Computed values

Crystal & Symmetry & Case & Functional & Remark & Result \\
\hline
otherwise H-terminated 1 ML Ge on Si(001)-(2×1) & - & reaction SiH2* → Si* + H2(g) (elimination from an adsorbed fragment; the group's H leaves with one of its own H atoms) bridging the two atoms of one dimer (Ge and Ge), 2.36 nm² cell & HSE06-D3(BJ)//r2SCAN+rVV10 & not checked against measurements; a higher saddle may lie on the way & activation barrier 1.77 eV; reverse barrier (from the adsorbed products) 0.27 eV \\
zircon (ZrSiO$_{4}$) & - & substitutional N impurity at the O site (N$_{O}$), charge 0, spin 1/2, about Cs symmetry, nucleus: O with 1 Si at 1.63 Å and 2 Zr at 2.13 to 2.27 Å, 3.07 Å from the atom with the most spin, mean of 2 alike & HSE06 & - & principal ¹⁷O hyperfine value (smallest in size) -0.09 MHz; principal ¹⁷O hyperfine value (middle in size) -0.26 MHz; principal ¹⁷O hyperfine value (largest in size) -4.74 MHz; core-polarization part of the isotropic ¹⁷O hyperfine coupling 1.08 MHz \\
cluster of 5 Ir atoms on the bare RuAl(110) surface & - & unreacted with the surface & PBEsol & the same calculation in r2SCAN+rVV10 missed its lab check; a larger cell may hold a lower, longer shape & energy of the heaped or upright form less the flat-lying form 1.01 eV \\
isolated neutral B–F atom pair & - & lowest electronic state found, head-on collision, by centre-of-mass energy & scalar-relativistic Hartree-Fock & not checked against measurements & distance of closest approach (at 1000 eV) 0.2103 Å; distance of closest approach (at 3000 eV) 0.113 Å \\
[Cd(C$_{4}$H$_{4}$O$_{6}$)(H$_{2}$O)$_{5}$] in water & - & capped trigonal prismatic, singlet, ligand bound by 1 alcohol OH and 1 carboxyl O, protonated at alcohol O and coordinated alcohol O; ligand, in any protonation state: L-tartrate & ωB97M-V/SMD//B3LYP-D4 with no outer waters & - & Wiberg bond order from Cd to the ligand's carboxyl O 0.11; Wiberg bond order from Cd to the ligand's alcohol OH 0.08; lowest Wiberg bond order from Cd to water 0.08; highest Wiberg bond order from Cd to water 0.10 \\
gaseous GaH3(NMe3) & - & name: trihydrido(trimethylamine)gallium & ωB97X-D3(BJ) & - & zero-point energy 3.944 eV \\
gas-phase reaction Ti(N(CH3)2)4 + Si(NH2)4 → Ti(NHSi(NH2)3)(N(CH3)2)3 + HN(CH3)2 & - & second reactant: a molecular model of an amino group; surface modeled: silicon nitride & transition-state theory with Eckart tunneling on r2SCAN-D4//ωB97X-D3(BJ) & not checked against measurements; another of the model's groups binds in the highest saddle, which may lie too low & log10 of the rate constant in cm³ molecule⁻¹ s⁻¹ (100 °C, high-pressure limit) -21.5; log10 of the rate constant in cm³ molecule⁻¹ s⁻¹ (200 °C, high-pressure limit) -20.5; log10 of the rate constant in cm³ molecule⁻¹ s⁻¹ (300 °C, high-pressure limit) -19.9; log10 of the rate constant in cm³ molecule⁻¹ s⁻¹ (400 °C, high-pressure limit) -19.3 \\
an isolated pair of neutral Li and Kr atoms & - & lowest electronic state found, head-on collision, by centre-of-mass energy & scalar-relativistic ωB97M-V & not checked against measurements & distance of closest approach (at 1 eV) 1.979 Å; distance of closest approach (at 3 eV) 1.666 Å; distance of closest approach (at 10 eV) 1.343 Å; distance of closest approach (at 30 eV) 1.038 Å; distance of closest approach (at 100 eV) 0.710 Å; distance of closest approach (at 300 eV) 0.4884 Å \\
perovskite SrTiO3 & - & (001) film clamped to the lattice of SrIrO3, space group Ima2, pseudocubic axes a ≤ b, single domain at 0 K and fixed strain & LDA & the same calculation in r2SCAN+rVV10 missed its lab check; the cell is polar, so this may be a frozen ferroelectric's response; its symmetry isn't settled; omits the quantum motion that keeps real SrTiO3 non-polar & permittivity between fields of ±1 MV/cm (normal to the film) 135; polarization induced by 1 MV/cm (normal to the film) 11.90 μC/cm²; energy density stored at 1 MV/cm (normal to the film) 5.38 J/cm³ \\
α-cristobalite SiO2(101) with 4.9 single silanols per nm² & - & N atom (in C4H12NO3Si; bonded to 2 C and Si; accepting an H bond from O) of the adsorbed product of the step O-SiMe2(NMe2)* + O3 → O-SiMe(NMe2)(CH2-OOOH)* (earlier: SiMe2(NMe2)2 binds at O-H and loses NMe2 as HNMe2), coverage 0.61 per nm² & r2SCAN ΔSCF on r2SCAN+rVV10 geometries & not checked against measurements; the product may have lower forms & core-level N 1s binding-energy shift (relative to N bonded to 2 C and Si in gaseous SiMe2(NMe2)2) 0.85 eV; initial-state part of the N 1s shift (relative to N bonded to 2 C and Si in gaseous SiMe2(NMe2)2) 1.51 eV; final-state (screening) part of the N 1s shift (relative to N bonded to 2 C and Si in gaseous SiMe2(NMe2)2) -0.66 eV \\
O-covered Mo(110) (0.50 ML, threefold sites, 2×1) & - & C atom (bonded to 3 F and C; one of 2 alike) of intact adsorbed hexafluoroacetylacetone (enol), coverage 0.89 per nm² & r2SCAN ΔSCF on r2SCAN+rVV10 geometries & its lab check passed, but had no case like this; at best metastable, as a reacted form is lower & core-level C 1s binding energy (from the Fermi level, calibrated to one measured line) 291.69 eV \\
iridium & Fm$\bar{3}$m & antimony on an iridium site at a coherent twin boundary (CTB) on (111) & PBEsol on r2SCAN geometries & not checked against measurements & segregation energy (on the site nearest the fault plane, negative if bound) -0.081 eV; segregation energy (on the lowest site near the fault, negative if bound) -0.097 eV \\